Calculated properties

wurtzite GaN alloyed with Sr and Sn at 8.33% and 8.33% of the cation sites, respectively, no applied stress, one SQS realization with cell contents Ga$_{40}$Sr$_4$Sn$_4$N$_{48}$, uniformly poled (one domain) by r2SCAN+rVV10 (remark: not checked against measurements) → stiffness coefficient C11 294 GPa, stiffness coefficient C12 124 GPa, stiffness coefficient C13 100 GPa, stiffness coefficient C33 315 GPa, stiffness coefficient C44 78 GPa
amorphous Al2O3 with 7.2 OH per nm², surface Al atom (bonded to 4 O; 3.0 Å below the adsorbate-free surface's top heavy atom) beside reacted Zr(NEtMe)4 (turned into C12H33N4Zr (with H from the slab, on O)), coverage 0.45 per nm² by PBEsol ΔSCF on r2SCAN+rVV10 geometries (remark: its lab check passed, but had no case like this; one small patch, and a learned potential made the glass; the surface is metastable, as it has a lower form; its calibration, in a metal, may not carry over; other products may be lower) → Al 2p3/2 binding energy (referenced to the vacuum level of the adsorbate-free surface, calibrated to one measured line) 79.07 eV
[Sr(C$_6$H$_5$O$_2$)(H$_2$O)$_7$]⁺ cation in water, square antiprismatic, singlet, ligand bound by 1 phenolic O, protonated at phenolic O; ligand, in any protonation state: catecholate by B3LYP-D4/C-PCM with no outer waters → O–H bond length of the H with the most positive partial charge 0.970 Å, zero-point energy correction 691.0 kJ mol⁻¹, coordination number of strontium 8
a-ZrO$_2$ on a-Al$_2$O$_3$, Zr atom (bonded to 6 O at 2.12 to 2.27 Å; 2.1 Å from the defect's centre; 2.5 Å into the amorphous ZrO2 from the interface) at an O vacancy (charge -2; 1.9 Å into the amorphous ZrO2 from the interface) in a stack by HSE06 hybrid DFT (remark: one small model of the interface; the atoms were relaxed in a higher electronic state) → ground-state intrinsic atomic orbital (IAO) charge on the zirconium atom 1.34 e
an O vacancy with added H near the interface of Si4O5N2 on Si(001), 0.6 Å into the amorphous Si4O5N2 from interface 1 by r2SCAN meta-GGA (remark: one site in one model; not checked against measurements) → binding energy with respect to atomic H (positive = exothermic binding), q = +1 → +1 4.02 eV, binding energy with respect to atomic H (positive = exothermic binding), q = 0 → 0 3.10 eV, binding energy with respect to atomic H (positive = exothermic binding), q = -1 → -1 4.09 eV, energy gained on binding a free hydrogen atom when the Fermi level lies at the valence band maximum of silicon 3.20 eV, binding energy E$_b$ with respect to a free H atom (E$_F$ at Si mid-gap, E$_b$ > 0 if bound) 3.17 eV, binding energy relative to an isolated H atom with the Fermi level at the Si conduction band minimum (positive = bound) 3.55 eV
fourth intermediate in the aqueous cleavage of the Si-N bond of Si(NH2)2(OH)-NHSiH3 (a cluster model of silicon nitride) by acid hydrolysis with H3O⁺, 2 further explicit waters, etchant at 1 mol/L, associative path; at this point: adduct by B3LYP-D4/C-PCM → Si–N_LG distance (LG: leaving group) 2.001 Å
α-cristobalite SiO$_2$(101) slab terminated by 2.4 Me3SiO and 2.4 OH groups per nm² of surface, N atom (in a molecule with no bond to the surface; bonded to C and W; one of 2 alike) of intact adsorbed W(NtBu)2(NMe2)2, at a coverage of 0.61/nm² by HSE06 ΔSCF on r2SCAN+rVV10 geometries (remark: not checked against measurements; one of several forms of this termination) → core-level N 1s binding-energy shift (relative to N bonded to C and W in gaseous W(NtBu)2(NMe2)2) -0.75 eV
hydroxylated wurtzite-phase ZnO(10-10) carrying 3.0 terminal and 3.0 bridging OH with 3.0 co-adsorbed H$_2$O per nm², surface O atom (bonded to Zn, and to Ta of the adsorbate; accepting an H bond from O; level with the adsorbate-free surface's top heavy atom) beside the adsorbed product of the step O-H* + Ta(NMe2)5 → O-Ta(NMe2)4* + HNMe2, at a coverage of 0.75/nm² by r2SCAN ΔSCF on r2SCAN+rVV10 geometries (remark: its lab check passed, but had no case like this; the product may have lower forms) → O 1s binding energy (referenced to the vacuum level of the adsorbate-free surface, calibrated to one measured line) 534.83 eV, O 1s core-level shift with respect to the substrate line -0.13 eV, initial-state contribution to the O 1s core-level shift relative to the substrate peak -0.26 eV, relaxation contribution to the O 1s chemical shift with respect to the substrate peak 0.13 eV
one Cl atom replacing one O atom in amorphous Ga-Zn oxide (Ga:Zn atomic ratio 2:1), on an O site originally bonded to Ga (1.94 Å), Zn (1.97 Å), Zn (1.98 Å), Ga (2.13 Å), E$_F$ at the CBM, referenced to ½Cl$_2$ and ½O$_2$ by HSE06 hybrid DFT (remark: a learned potential made the glass; not checked against measurements; one site in one model) → E$_{form}$, charge state +1 2.27 eV, E$_{form}$, charge state -1 2.70 eV
dimer-reconstructed Si$_{0.5}$Ge$_{0.5}$(100) bearing OH on Si and H on Ge in all dimers, in an alternating left-right pattern along the row, Xe atom (no bond to the surface) of reacted XeF2 (split into Xe (with no bond to the surface), F (on Ge) and F (on Si)), at a coverage of 0.82/nm² by r2SCAN on r2SCAN+rVV10 geometries (remark: one random arrangement of the alloy; other products may be lower) → ground-state partial charge on Xe from Bader analysis 0.02 e, q$_{Bader}$(Xe) with the core hole (hole charge included) 0.97 e, gain in QTAIM electron population of the adsorbate due to the core hole (exaggerates the charge transfer) 0.06
B$_2$Zr (space group P6/mmm), bound O–vacancy pair, with the vacancy on the Zr site,, O at a site neighboring 2 B by r2SCAN meta-GGA (remark: not checked against measurements) → E$_b$ of interstitial O to the vacancy (no ZPE, E$_b$ > 0 for attraction) 1.68 eV, vacancy trapping energy of interstitial oxygen with zero-point correction (positive when trapping is favorable) 1.71 eV
Ge (Fd-3m) with Mg on 1.56% of the Ge sites (6.8×10²⁰ cm⁻³), periodic array of neutral dopants, at the undoped r2SCAN lattice, no spin-orbit coupling, conduction band edge taken at L by r2SCAN meta-GGA (remark: the same calculation in HSE06 missed its lab check; the band is ill-defined at some k-points; the mass is rough, as the band is strongly mixed) → m*$_h$,opt 0.360 m₀, unscreened plasma frequency 2.29 eV
fcc Ir Σ5 (310)[001] symmetric tilt grain boundary with Ag segregant, replacing Ir, 1.07 solute atoms per nm² by r2SCAN meta-GGA → nearest-neighbor Ag-Ir distance (shortest) 2.77 Å, q$_{Bader}$(Ag solute) 0.27 e, increase in normal expansion over the pure, solute-free grain boundary 0.01 Å
oxygen interstitial (O_i) in a-In-Ga-Zn-O with In:Ga:Zn = 1:2:1, site hosting a peroxide anion at net defect charge 0, cation–O distances 1.87 Å (Ga) and 2.22 Å (Zn) for one atom, 1.96 Å (Zn) and 2.15 Å (In) for the other by r2SCAN meta-GGA (remark: a learned potential made the glass; not checked against measurements, and a related check on crystals missed; a single hole may be bound too weakly; one site in one model; includes a lasting rearrangement of the glass) → effective correlation energy U -0.39 eV
Si$_2$Ta (space group P6$_2$22), complex of a H interstitial defect and a Ta vacancy by DFT (PBEsol) (remark: not checked against measurements) → defect formation energy relative to the lowest-energy H site at the Ta-rich limit where a native defect becomes spontaneous 3.63 eV, defect formation energy relative to the lowest-energy H site at the Si-rich limit where a native defect becomes spontaneous 0.00 eV, formation energy relative to the most stable H site, at the midpoint of the chemical potential range 1.56 eV
Ge(100)-(2×1), with one OH and one H on each dimer, and every OH on the same side of the row, Si atom (in Cl2HSi; bonded to H and 2 Cl, and to O of the surface) of reacted SiH2Cl2 (split into Cl2H2OSi (with OH from the slab, with no bond to the surface) and H (on Ge)), coverage 0.78 per nm² by r2SCAN on r2SCAN+rVV10 geometries (remark: other products may be lower) → ground-state partial charge on Si from Bader analysis 2.91 e, q$_{Bader}$(Si) with the core hole (hole charge included) 2.52 e, gain in QTAIM electron population of the adsorbate due to the core hole (exaggerates the charge transfer) 0.25
HfZrO4 (space group Pc), La on Zr's site next to interstitial H, polar orthorhombic phase, Hf and Zr in alternate (001) planes, charge -2, C1 symmetry, atom: the defect's H, with 1 Hf, 1 Zr, 5 O and 1 La as neighbours by r2SCAN meta-GGA → maximum eigenvalue of the atom's 3×3 on-site Hessian block (all other atoms frozen) 7.41 eV/Å², self-force constant along the middle principal axis with the rest of the lattice frozen 4.97 eV/Å², on-site IFC (softest axis, other atoms fixed) 4.45 eV/Å², harmonic zero-point energy difference (H minus D) 66 meV
C_O near the a-HfO$_2$/a-InGaZnO$_4$ interface, z = 3.7 Å into amorphous InGaZnO$_4$, with z = 0 at interface 2 by r2SCAN meta-GGA (remark: one site in one model; a metastable level in HSE06; the glass itself may hold the carrier; includes a wider rearrangement of the stack; an unsure charge correction; the same calculation in HSE06 missed its lab check) → (+5/+4) charge transition level above the VBM of amorphous InGaZnO$_4$ 0.31 eV
amorphous phase of In-Ga-Zn-O with 3:2:1 cation stoichiometry, O atom (bonded to 1 In and 2 Ga; 3.49 Å from the defect) at an O vacancy holding one H (charge +1; as H on metal; the missing O was bonded to 1 In, 1 Ga and 1 Zn; nearest metals Ga at 1.8 Å, In at 2.1 Å, Zn at 2.3 Å, Ga at 3.1 Å and In at 3.7 Å) by r2SCAN meta-GGA (remark: such values missed their lab check; a learned potential made the glass) → ¹⁷O NMR quadrupolar coupling parameter C_Q 3.70 MHz, EFG tensor asymmetry 0.58
amorphous oxide of In and Ga in the atomic ratio 1:5, In atom (bonded to 6 O; 3.60 Å from the defect) at interstitial H (charge -1; as H on metal; nearest metals Ga at 1.5 Å, In at 2.3 Å, Ga at 2.3 Å, Ga at 3.5 Å and Ga at 3.5 Å) by LAK on r2SCAN geometries (remark: such values missed their lab check, which had only other elements; a learned potential made the glass; usually not the lowest form at this charge; includes a lasting rearrangement of the glass) → C_Q(¹¹⁵In) 251 MHz
a Si vacancy near the interface of Hf0.5Zr0.5O2/SiO2 on Si(001), 1.7 Å into the Si from interface 1, the upper (001) face of Si against SiO2, at a site bonded to 4 Si by HISS (remark: one site in one model; a metastable level in HSE06; a nearby site is lower; a lower state of another sort isn't counted; the defect moves or rebonds away from this site; includes a wider rearrangement of the stack; the same calculation in HSE06 missed its lab check) → trap energy E$_T$ − E$_V$ for the +2/+1 transition, referenced to the Si valence band 0.01 eV, trap energy E$_T$ − E$_V$ for the +1/0 transition, referenced to the Si valence band 0.16 eV
Si(110) with a single fluorine atom chemisorbed on each first-layer silicon atom, etch step H(g) → H (on the site's own Si), with the surface's Si-Si parted (the first reaction of H• near the Si-Si back bond of (*Si)(*SiF)SiF2; once the site has reacted with 1 F2), simulation cell of 1.25 nm² by r2SCAN+rVV10 (remark: its k-points omit Γ, so the gap may be too wide) → HOMO level of the slab before the etch step (E$_{vac}$ = 0) -7.08 eV, slab LUMO energy vs. vacuum before the reaction step -5.07 eV
aqueous cleavage of the Si-H bond in SiH$_2$(SiH$_3$)-H (Si cluster model) by HF with H$_3$O⁺, 3 additional explicit water molecules, 1 M preassociated etchant, direct pathway without adduct formation by ωB97M-V/SMD//B3LYP-D4 (remark: this method missed its lab check; the change with temperature is unreliable) → activation free energy at 80 °C (largest rise from the reactants or any earlier minimum) 108.6 kJ mol⁻¹, decadic logarithm of the Eyring–Polanyi rate per bond in s⁻¹ at 80 °C with the pre-formed etchant complex at 1 mol dm⁻³ -3.2
(0001)-oriented beta-Si$_3$N$_4$ with surface concentrations of 6.0 NH$_2$/nm2 and 6.0 NH/nm2, reaction N-H* + AlHMe2 → N-AlMe2* + H2 (first ligand exchange), in-plane supercell area of 1.50 nm² by transition-state theory on HSE06-D3(BJ)//r2SCAN+rVV10 with a CCSD(T) cluster correction (remark: r2SCAN+rVV10 missed its lab check on barriers) → base-10 logarithm of the forward reaction rate (s⁻¹ per vacant site) for the gaseous reactant at 1 Torr and 400 °C 1.9, lg(k/s⁻¹) for passage over the barrier from the adsorbed state at 100 °C -3.9, lg(k/s⁻¹) for passage over the barrier from the adsorbed state at 200 °C -0.4, lg(k/s⁻¹) for passage over the barrier from the adsorbed state at 300 °C 1.9, lg(k/s⁻¹) for passage over the barrier from the adsorbed state at 400 °C 3.6
reaction in water in which HF and H$_3$O⁺ jointly split the W–N bond of a WO$_2$(OH)-NHWO$_2$OH cluster mimicking an oxidized tungsten nitride surface, reactants plus 3 explicit H2O, preformed etchant complex conc. 1 M, incoming group attaches to the metal first by LC-ωPBE-D3(BJ)/SMD//B3LYP-D4 (remark: this method missed its lab check; includes the metal's uptake of water; the metal may hold too few waters; forms with a further bridge, which can be much lower, were left out) → ΔG$_{RC}$ relative to isolated reactants (T = 25 °C) -52.4 kJ mol⁻¹, ΔG$_{TS1}$ referenced to the separate reactants (W–F bond making and H transfer, T = 25 °C) -38.0 kJ mol⁻¹, Gibbs free energy of the intermediate (bond intact, new non-water ligand on the metal) relative to the separated reactants at 25 °C -82.3 kJ mol⁻¹, G(TS2) − G(separated reactants) for the W–N bond-breaking step at 25 °C -48.7 kJ mol⁻¹, G$_{rel}$ of the product complex (25 °C, reference: infinitely separated reactants) -150.0 kJ mol⁻¹
Ge–O bond cleavage in the germanium silicate cluster model GeF$_3$–OSi(OH)$_3$ by HF with H$_3$O⁺ in aqueous solution, explicit solvation by 3 extra waters, 1 molar etchant in preassociated form, associative channel by r2SCAN-D4/SMD//B3LYP-D4 (remark: this method missed its lab check; no saddle was found, so a constrained structure stands in for it) → ΔG$_{TS1}$ referenced to the separate reactants (Ge–F bond making and H transfer, T = 25 °C) 28.2 kJ mol⁻¹
O vacancy decorated with 2 H near the interface of Al$_2$O$_3$ on an As-terminated In$_{0.5}$Ga$_{0.5}$As(001) substrate, depth 1.0 Å into a-Al$_2$O$_3$ above interface 1, the upper In$_{0.5}$Ga$_{0.5}$As(001) face with As termination by r2SCAN meta-GGA (remark: one site in one model; includes a wider rearrangement of the stack; not checked against measurements) → total binding energy with respect to 2 isolated H atoms (positive = stable), with the charge state held at 0 4.55 eV, E$_b$ relative to 2 isolated H atoms (E$_b$ > 0 if bound), E$_F$ at the valence band maximum of In$_{0.5}$Ga$_{0.5}$As 4.55 eV, binding energy of 2 H atoms with respect to free atoms, positive for bound, Fermi level at the middle of the In$_{0.5}$Ga$_{0.5}$As band gap 4.55 eV, E$_b$(2 H), free-atom reference, positive if bound, E$_F$ at E$_C$(In$_{0.5}$Ga$_{0.5}$As) 4.55 eV
short-circuited Pt(111)/wurtzite Al$_{0.67}$Sc$_{0.33}$N(0001)/Pt(111) capacitor, 8 cation planes thick, ordered alloy with zigzag chains of the rarer cation, fcc Pt strained to fit the film, abrupt single-domain model, with Hf in place of all the outermost cations at its top interface by TASK on r2SCAN+rVV10 geometries (remark: not checked against measurements) → difference in average electron barrier height of the two interfaces (polarization up minus down) -1.06 eV
the transition state for diffusion of P into the W(110) surface, 1.8 P atoms/nm², between its most stable site on the surface and that 2.15 to 4.3 Å deep by rev-vdW-DF2 (remark: the saddle leads to a state with a displaced host atom) → vibrational wavenumber of P in the frozen host (lower of two modes normal to the path) 417 cm^-1, ν$_⊥$(P) (higher of two modes perpendicular to the path, fixed host) 659 cm^-1
F on O's site in amorphous In-Ga-Zn oxide (In:Ga:Zn = 1:1:2) by HSE06 hybrid DFT (remark: a learned potential made the glass; not checked against measurements) → standard deviation over sites of the Fermi level, counted upwards from the conduction band minimum, at which the ion takes two electrons and parts into a neutral O vacancy and a distant ion (charge +1) 0.22 eV
isolated Au adatom on an unsupported BiOCl monolayer by dielectric-dependent range-separated hybrid r2SCAN (remark: the defect holds the carrier little better than the perfect sheet does; such values missed their lab check) → trap level E$_t$ − E$_v$ (2+/+) 0.47 eV, trap depth E$_c$ − E$_t$ (2+/+) 4.46 eV, vacuum-referenced (+2/+1) charge transition level -8.34 eV
(Y + V)-doped rutile TiO$_2$ (16-f.u. cell, Ti sites substituted with 1 Y and 1 V), most stable of the configurations tested, unstressed, monoclinic Cm, axes as in ideal rutile with a ≤ b by DFT (PBEsol) (remark: not checked against measurements; the rutile cell can't hold a distortion that may lower it; its symmetry isn't settled; undoped rutile TiO2 comes out much too soft; includes local shifts around the defects) → mean polar off-centring of titanium along the a axis 0.019 Å, polar displacement parallel to b averaged over titanium sites 0.019 Å, mean polar off-centring of titanium along the c axis 0.026 Å